Calculated properties

[DFT-r2SCAN] Zr2IrPt (space group Amm2): reflectance (450 nm) = 51 %, reflectance (550 nm) = 52 %, reflectance (633 nm) = 52 %, reflectance (650 nm) = 52 %
[DFT-HSE06] BiAuMg4 (space group No. 26): calculated band gap with spin-orbit coupling = 0.00 eV
[DFT-r2SCAN] AuNiSc2 (space group No. 123): nearest neighbours (Sc–Ni) = 2.76 Å, nearest neighbours (Sc–Au) = 2.91 Å
[DFT-r2SCAN] Mn2FePd8 (space group C2/m): mean Bader charge (Mn) = 0.90 e, mean Bader charge (Fe) = 0.85 e, mean Bader charge (Pd) = -0.33 e
[r2SCAN+U] RbPuO6Se (space group No. 1): electrons per atom (filled shells, Se 4p) = 2.1, band centre from the valence band top (filled shells, Se 4p) = -4.63 eV, electrons per atom (filled shells, O 2p) = 4.5, band centre from the valence band top (filled shells, O 2p) = -2.38 eV
[DFT-r2SCAN] CuInW2O8 (space group C2/c): electron density of states mass = 3.7 m_e, effective density of conduction states at 300 K = 1.8e+20 per cm³, distance to the next conduction band = 0.28 eV, hole mass = 3.4 m_e, hole density of states mass = 5.9 m_e, effective density of valence states at 300 K = 3.6e+20 per cm³
[DFT-r2SCAN] LaCa2Ge4 (space group No. 71): nearest neighbours (Ge–Ge) = 2.54 Å, nearest neighbours (Ca–Ge) = 3.07 Å, nearest neighbours (La–Ge) = 3.29 Å
[r2SCAN+U] Na6MnF8 (space group Fm-3m): mean electron effective mass = 0.58 m_e
[DFT-HSE06] KBr2Cl4 (space group No. 122): sizes of the largest moments within atomic spheres (Br) = 0.16 μB, sizes of the largest moments within atomic spheres (Cl) = 0.10 μB
[r2SCAN+U] Na2CoC2O6 (space group No. 2): mean Bader basin volume (Na) = 8.1 Å³, mean Bader basin volume (Co) = 9.3 Å³, mean Bader basin volume (C) = 3.1 Å³, mean Bader basin volume (O) = 13.8 Å³
[r2SCAN+rVV10] C26H34N4O10 (space group P-1): formation energy = -0.39 eV/atom
[DFT-r2SCAN] Eu4Ge4O11 (space group Cmm2), 151Eu Mössbauer spectrum: mean isomer shift against EuF3 = -9.5 mm/s
[DFT-r2SCAN] SnNiTi10Sb4 (space group No. 97): electrons per atom (filled shells, Ti 3d) = 3.0, band centre from the Fermi level (filled shells, Ti 3d) = -1.39 eV, electrons per atom (filled shells, Ni 3d) = 8.8, band centre from the Fermi level (filled shells, Ni 3d) = -2.04 eV, electrons per atom (filled shells, Sn 5s) = 1.4, band centre from the Fermi level (filled shells, Sn 5s) = -8.40 eV
[DFT-r2SCAN] Al5Ag2La (space group No. 71): colour CIELAB (L*) = 84, colour CIELAB (a*) = -2, colour CIELAB (b*) = 1, colour CIELAB (C*) = 3
[DFT-r2SCAN] ZnZrSc2N (space group No. 123) (remark: metallic, and in good metals electrons carry most of the heat): bulk over shear modulus = 1.31, longitudinal sound speed = 7.06 km/s, transverse sound speed = 4.34 km/s, mean sound speed = 4.79 km/s, Debye temperature = 555 K, minimum lattice thermal conductivity = 1.3 W/(m K)
[DFT-r2SCAN] ZnLaGe (space group No. 194): nearest neighbours (Zn–Ge) = 2.46 Å, nearest neighbours (La–Zn) = 3.31 Å